ωB97M-V//r²SCAN+rVV10 run on clean amorphous InGaZnO4 surface, etch step *In + *OH + HCl(g) → *In-Cl + H2O(g) (HCl turning OH into H2O, with its Cl going to In; once the site has reacted with 1 HCl), 1.16 nm² cell (remark: not checked against measurements; one patch of a glass that a learned potential made; other bonds change too; the reference surface relaxed to a lower form) finished: net reaction energy including product desorption, relative to the separated reactants = -0.17 eV, final-state energy before desorption, relative to the separated reactants = -1.50 eV, desorption energy (E_des) of the gas-phase product = 1.33 eV